Simulation summary

With DFT-HSE06, we obtain for an ultrathin sheet of TiGaCl6 (remark: doubtful) a calculated maximum gap around the Fermi energy of 2.202 eV. Calculations on Mg3FCl5 (P3m1) with HSE06@PBE yield a calculated maximum gap around the Fermi energy of 6.063 eV and a calculated energy separation between the highest filled and lowest empty states of 6.063 eV. With rSCAN, we obtain for selenium-site bismuth in Mo2SeTe3 (P3m1) (1-in-4 replacement) a calculated maximum gap around the Fermi energy of 0.353 eV and a calculated energy separation between the highest filled and lowest empty states of 0.000 eV. With HSE06@PBE, we obtain for a neutral selenium monovacancy in hexagonal ZnSe (36 atoms/cell) a calculated maximum gap around the Fermi energy of 2.661 eV and a calculated energy separation between the highest filled and lowest empty states of 2.661 eV. In experiments on undoped ZnSe (wurtzite, P63mc), the band gap is 2.83 eV (300 K). Calculations on MgZnO2 (P-4m2) with HSE06@PBE yield a calculated maximum gap around the Fermi energy of 3.742 eV and a calculated energy separation between the highest filled and lowest empty states of 3.742 eV. When Mg0.5Zn0.5O (alloy) is measured, the band gap is 4.5 eV (film, metastable solid solution). With PBE0@PBE, we obtain for HfZr3O8 (Amm2) a calculated maximum gap around the Fermi energy of 6.884 eV and a calculated energy separation between the highest filled and lowest empty states of 6.884 eV. Calculations on indium-site cadmium (site 4 of 4) in In4P3As (R3m) (1-in-16 replacement) with PW91 yield a calculated maximum gap around the Fermi energy of 0.239 eV and a calculated energy separation between the highest filled and lowest empty states of 0.000 eV. With revTPSS, we obtain for fluorine-site oxygen in Cs2TiF6 (P-3m1) (8.33% O doping) a calculated maximum gap around the Fermi energy of 2.119 eV and a calculated energy separation between the highest filled and lowest empty states of 1.315 eV. With DFT-HSE06, we obtain for TiSiC2 (P63mc) a calculated maximum gap around the Fermi energy of 1.663 eV and a calculated energy separation between the highest filled and lowest empty states of 1.663 eV. Calculations on a neutral tellurium monovacancy (next to 1 Bi and 2 Sc) in a sheet of BiScSeTe2 (20 atoms/cell) with revTPSS yield a calculated maximum gap around the Fermi energy of 0.250 eV and a calculated energy separation between the highest filled and lowest empty states of 0.219 eV. Calculations on a neutral Ga vacancy (site 4 of 4) in InGa4AlN6 (Cm) (36-atom cell) with DFT (LDA) (remark: doubtful: the moment doesn't fit the electron count, so bands are partly filled on this k-mesh) yield a calculated maximum gap around the Fermi energy of 1.565 eV and a calculated energy separation between the highest filled and lowest empty states of 0.000 eV. With DFT-r2SCAN, we obtain for BeZn2S2Te (Imm2) a calculated maximum gap around the Fermi energy of 1.758 eV and a calculated energy separation between the highest filled and lowest empty states of 1.758 eV. With HSE06@PBE, we obtain for a neutral tellurium monovacancy (site 3 of 4) in WMoSe2Te2 (P3m1) (36 atoms/cell) a calculated maximum gap around the Fermi energy of 0.566 eV and a calculated energy separation between the highest filled and lowest empty states of 0.566 eV. With DFT-PBEsol, we obtain for KCaCO3F (P-6m2) a calculated maximum gap around the Fermi energy of 4.275 eV and a calculated energy separation between the highest filled and lowest empty states of 4.275 eV. Calculations on silicon-site indium in Mg2HfSiAs4 (I-4) (1-in-4 replacement) with DFT-HSE06 yield a calculated maximum gap around the Fermi energy of 1.206 eV, a calculated energy separation between the highest filled and lowest empty states of 0.000 eV and a maximum atom-resolved spin moment of 0.107 μB. Calculations on gamma-InSe (R3m) with HSE06@PBE yield a calculated maximum gap around the Fermi energy of 1.013 eV and a calculated energy separation between the highest filled and lowest empty states of 1.013 eV. As measured, it has a band gap of 1.25 eV (γ, single crystal, 298 K, PL peak energy, exfoliated multilayer flake about 20 nm thick, photoluminescence).